band alignment in G0W0 (on r2SCAN's bands) predicts that the (010) surface of BiLi$_3$Mg$_2$O$_6$ (Fddd) has an ionisation energy by G0W0 of 7.58 eV and an electron affinity by G0W0 at the most stable face of 2.82 eV.
r2SCAN gives the (010) surface of CuO$_6$RuTi (Cmmm) (slab: large) an adsorption energy of F by r2SCAN of 1.75 eV.
r2SCAN gives Ga$_4$Hf$_3$O$_{12}$ (C2/m) a volume of 12.1 Å³/atom.
r2SCAN predicts that the (110) surface of Ag$_2$O$_7$Ru$_2$ (Fd$\bar{3}$m) has a surface energy of 0.92 J/m2.
HSE06 predicts that In6Sb2As3P (P1) has a computed least direct gap of 0.57 eV and a computed band gap with spin-orbit coupling of 0.42 eV.
HSE06 predicts that O$_6$RuY$_2$ (P2$_1$/c) has a computed band gap of 1.25 eV.
r2SCAN gives InMo3O6 (Cm) a density of 5.45 g/cm³ and a cohesive energy of 5.38 eV/atom.
r2SCAN, from the Fermi surface gives Ir$_2$Ru$_3$V (Cmcm) a mean plasma frequency of 4.45 eV.
r2SCAN gives O$_7$Pb$_2$Ru$_2$ (Fd$\bar{3}$m) a volume of 12.5 Å³/atom.
r2SCAN+rVV10, without spin-orbit coupling, over all directions gives GeO$_6$Si$_2$ (P4$_2$/mnm) a mean electron mass of 0.44 m_e.
r2SCAN gives Ag$_5$Cu (C2/m) a net moment of 0.00 μB/atom.
r2SCAN predicts that LaN$_2$Ti (Pmmn) has an energy above competing phases of 22 meV/atom and a states at Fermi level of 0.39 per eV per atom.